We ran DFT (r2SCAN) on SrAg4Si2(131) surface [Cmmm, #65] and found that its specific surface energy is 0.8 J/m².
We ran DFT (r2SCAN) on the (131) surface of K3Sr2SbO6 [C2/m] and found that its specific surface energy is 0.5 J/m².
When Sc5Si3(10-10) surface [P63/mcm, #193] is calculated with DFT (r2SCAN), the specific surface energy is 1.6 J/m².
We ran DFT (r2SCAN) on CdInSbTe(122) surface [Pmn21, #31] and found that its specific surface energy is 0.4 J/m².
We ran DFT (r2SCAN) on ordered HgSe0.75S0.25(110) surface [P-4m2, #115] and found that its specific surface energy is 0.1 J/m².
When orthorhombic calcium zirconium trioxide(100) surface is calculated with r2SCAN+rVV10, the specific surface energy is 1.6 J/m².
We ran DFT (PBEsol) on the (001) surface of NbPt2 [Immm] and found that its specific surface energy is 2.6 J/m².
When Hf2Ga(101) surface [I4/mcm, #140] is calculated with DFT (r2SCAN), the specific surface energy is 2.0 J/m².
When InGeTe3(10-13) surface [P-31m, #162] is calculated with r2SCAN+rVV10, the specific surface energy is 0.2 J/m².
We ran DFT (r2SCAN) on Fe5Pd(031) surface [Cmmm, #65] and found that its specific surface energy is 2.2 J/m².
When CaHf(AsO4)2(001) surface [C2/m, #12] is calculated with r2SCAN+rVV10, the specific surface energy is 0.8 J/m².
When the (112) surface of Fe8In2Si [C2/m] is calculated with DFT (r2SCAN), the specific surface energy is 1.7 J/m².